formula  case  method  remark  result
SiO2(101) (α-cristobalite, single SiOH: 4.9 nm⁻²)  Hf atom (in C6H15HfO3; bonded to 3 O, and to 2 O of the surface) of the adsorbed product of the step O-Hf(OiPr)3* + H2O → O-Hf(OH)(OiPr)2* + iPrOH (earlier: Hf(OiPr)4 monomer binds at O-H and loses OiPr as iPrOH), adsorption density 0.61 nm⁻²  r2SCAN ΔSCF on r2SCAN+rVV10 geometries  its lab check passed, but had no case like this; its calibration, in a metal, may not carry over; the product may have lower forms; less sure for a transition metal in a compound  hafnium 4f7/2 ionisation energy referred to the adsorbate-free surface's vacuum level after calibration against a single measured line 22.23 eV
clean m-HfO2(-111)  surface Hf atom (bonded to 6 O, and to N of the adsorbate; 1.1 Å below the adsorbate-free surface's top heavy atom) beside intact adsorbed aniline, adsorption density 0.76 nm⁻²  HSE06 ΔSCF on r2SCAN+rVV10 geometries  its lab check passed, but had no case like this; its calibration, in a metal, may not carry over; less sure for a transition metal in a compound  hafnium 4f7/2 ionisation energy referred to the adsorbate-free surface's vacuum level after calibration against a single measured line 21.72 eV
bare Ru(0001)  Hf atom (bonded to 12 C) of intact adsorbed HfCp2Me2, coverage 0.99 per nm²  RPBE ΔSCF on r2SCAN+rVV10 geometries  its lab check passed, but had no case like this; its calibration, in a metal, may not carry over; at best metastable, as a reacted form is lower; a charge-transfer final state, so the main line may lie higher; less sure for a transition metal in a compound  Hf 4f7/2 binding energy (referenced to the Fermi level, calibrated to one measured line) 15.68 eV
(0001) face of beta-Si3N4 bearing 6.0 NH2 and 6.0 NH species per square nanometre  Hf atom (in H7HfIN3Si; bonded to 3 N, and to 4 N of the surface) of the adsorbed product of the step Hf-N-H* + SiH2I2 → Hf-N-SiH2I* + HI (earlier: HfCl4 binds at N-H and loses Cl as HCl, then NH3 replaces the grafted group's Cl with NH2, releasing HCl (three times)), adsorption density 0.67 nm⁻²  PBEsol ΔSCF on r2SCAN+rVV10 geometries  its lab check passed, but had no case like this; its calibration, in a metal, may not carry over; the product may have lower forms; less sure for a transition metal in a compound  hafnium 4f7/2 ionisation energy referred to the adsorbate-free surface's vacuum level after calibration against a single measured line 19.00 eV